Computed values

| Compound | Space group | Case | Functional | Remark | Result |
|---|---|---|---|---|---|
| reaction TiCpCl3* → Ti(cyclo[CCHCHCHCH])Cl3* + H* on Si/Ti-terminated C54-TiSi2(131) (axes a < b < c) | - | - | rev-vdW-DF2 | this method missed its lab check; the barrier may be too low, as DFT didn't follow the whole path; a much lower path may exist; it probably has a faster way to split | activation energy from the adsorbed reactant 1.70 eV; apparent activation barrier, referenced to the gas-phase reactant -1.13 eV |
| bare TiN(100) | - | W atom (in Cl4W; bonded to 4 Cl, and to N of the surface) of the adsorbed product of the step WCl5 → WCl4* + Cl*, coverage 0.86 per nm² | r2SCAN on r2SCAN+rVV10 geometries | may be in another magnetic state; the product may have lower forms | ground-state Bader charge of W 1.50 e; Bader charge of W with the core hole (hole charge included) 1.10 e; ΔN_Bader of the adsorbate (core-hole state minus ground state, overestimates charge transfer) 1.24 |
| reaction Rh(acac)(cod)* → Rh(cyclo[CCH2CH2CHCHCH2CH2CH])(acac)* + H* on Rh(211) | - | acac: acetylacetonate, cod: 1,5-cyclooctadiene | harmonic transition-state theory on RPBE//rev-vdW-DF2 | an adsorbate's ring lies on the surface, and has nearly left its metal | log10 of the reverse reaction rate per site in s⁻¹ at unit coverages and 300 °C 7.3 |
| interstitial hydrogen in amorphous indium gallium zinc oxide (In:Ga:Zn = 10:1:1) | - | 177-atom sample no. 1 | HSE06 (relaxed in HSE06) + transition-state theory with r2SCAN prefactors | a learned potential made the glass; the activation energy is too high, to judge by measurements | log D_0 (base 10, D_0 in cm²/s) from the Arrhenius relation D = D_0 exp(-E_a/kT), q = +1, 100 to 400 °C -0.7 |
| GaF₃(01-12) slab at its fivefold-coordinated site | - | reaction GaH3* → Ga vacancy + GaH3(g) at a top Ga atom (originally bonded to 5 F), 2.01 nm² cell | HSE06-D3(BJ)//r2SCAN+rVV10 | not checked against measurements; a state may be metastable | ΔE_des of the etch product 2.31 eV |
| β-Si3N4 | P63/m | B on Si's site, neutral, 1 unpaired electron, 1e20 defects/cm³, averaged over directions | PBEsol (partly with r2SCAN force constants) + T-matrix and Boltzmann transport | the same calculation in r2SCAN missed its lab check; leaves out scattering by the defect's spin or reorientation; this method makes the pure crystal's conductivity far too high; a defect's relative effect may be much too large; sensitive to a small gap between the defect's levels | reduction in lattice thermal conductivity at room temperature 26 % |
| alpha-quartz GeO2 | P3121 | F on O's site next to a vacancy of Ge, charge -1 | r²SCAN | - | q_Bader(O) for one atom 1.4 Å from the defect center -0.58 e; q_Bader(O) for one atom 2.3 Å from the defect center -0.62 e; q_Bader(O) for one atom 2.4 Å from the defect center -1.22 e; q_Bader(Ge) for one atom 3.0 Å from the defect center 2.49 e; average Bader charge of 2 Ge atoms 3.1 Å from the defect center 2.46 e; q_Bader(Ge) for one atom 3.6 Å from the defect center 2.56 e |
| interstitial fluorine in amorphous indium gallium zinc oxide (In:Ga:Zn = 2:1:2) | - | at a site where it rests at charge -1 as a fluoride ion, with F bonded to Zn at 1.94 Å, Zn at 2.15 Å, In at 2.36 Å, Fermi level at the conduction band minimum, against ½F2 | r²SCAN | a learned potential made the glass; not checked against measurements; one site in one model; includes a lasting rearrangement of the glass | ΔE_f (charge -1) -3.11 eV |